{"compound": "ordered In0.625Al0.375N", "space_group": "P3m1", "method": "PBEsol", "hole mass (harmonic mean over directions) [m_e]": 0.314}
{"compound": "α-Ga2O3", "space_group": "R-3c", "system": "-2% axial strain in the [0001] direction", "method": "PBEsol", "hole mass (harmonic mean over directions) [m_e]": 1.477, "energy relative to the unstrained cell [meV/atom]": 3.596, "uniaxial stress, positive in tension [GPa]": -5.671}
{"compound": "Lu4Ti3O12", "space_group": "R-3", "method": "r2SCAN", "hole mass (harmonic mean over directions) [m_e]": 0.968}
{"compound": "CdZnW2O8", "space_group": "P2", "method": "PBE", "remark": "doubtful", "hole mass (harmonic mean over directions) [m_e]": 1.157}